First-principles data

Cs3UBr2Cl6 (C2/m) / DFT-HSE06 / maximum absolute local magnetic moment on U (atomic-sphere integration) 1.07 μ_B
Br₄Cs₂I₂Nb (I4/mmm, #139) / DFT-HSE06 / maximum absolute local magnetic moment on Nb (atomic-sphere integration) 0.70 μ_B
BrCl₂Mn (C2/m, #12) / DFT-HSE06 / maximum absolute local magnetic moment on Mn (atomic-sphere integration) 3.76 μ_B
CoMn₂O₄Si (Cm, #8) / DFT-HSE06 / maximum absolute local magnetic moment on Mn (atomic-sphere integration) 4.04 μ_B / maximum absolute local magnetic moment on Co (atomic-sphere integration) 1.81 μ_B
CoF₅In (C2/c, #15) / DFT-HSE06 / maximum absolute local magnetic moment on Co (atomic-sphere integration) 2.64 μ_B
Br₄LiNi (P2₁/c, #14) / DFT-HSE06 / maximum absolute local magnetic moment on Ni (atomic-sphere integration) 1.27 μ_B / maximum absolute local magnetic moment on Br (atomic-sphere integration) 0.10 μ_B
CsFe(SO4)2 (P-3m1) / DFT-HSE06 / maximum absolute local magnetic moment on Fe (atomic-sphere integration) 4.12 μ_B
Br₈MnSn₂Sr (P2/m, #10) / DFT-HSE06 / maximum absolute local magnetic moment on Mn (atomic-sphere integration) 4.57 μ_B
Ba₁₀F₂MgMn₆O₂₄ (P1, #1) / DFT-HSE06 / maximum absolute local magnetic moment on Mn (atomic-sphere integration) 2.37 μ_B
Cr₂O₇Si₂ (C2/m, #12) / DFT-HSE06 / maximum absolute local magnetic moment on Cr (atomic-sphere integration) 2.48 μ_B
Ba₂MnO₄ (Pnma, #62) / DFT-HSE06 / maximum absolute local magnetic moment on Mn (atomic-sphere integration) 2.31 μ_B
cotunnite-type MnF2 (Pnma) / DFT-HSE06 / maximum absolute local magnetic moment on Mn (atomic-sphere integration) 4.33 μ_B [experiment: MnF2 (rutile, P42/mnm): ordered moment 5 μB (for Mn)]
CaMnSi2O6 (C2/c) / DFT-HSE06 / maximum absolute local magnetic moment on Mn (atomic-sphere integration) 4.23 μ_B
Cs₂F₆RbRu (Fm3̄m, #225) / DFT-HSE06 / maximum absolute local magnetic moment on Ru (atomic-sphere integration) 0.66 μ_B
K3UNb2O9 (P-3m1) / DFT-HSE06 / maximum absolute local magnetic moment on U (atomic-sphere integration) 0.88 μ_B
IrK₂NaO₄ (I4̄, #82) / DFT-HSE06 / maximum absolute local magnetic moment on Ir (atomic-sphere integration) 0.70 μ_B / maximum absolute local magnetic moment on O (atomic-sphere integration) 0.21 μ_B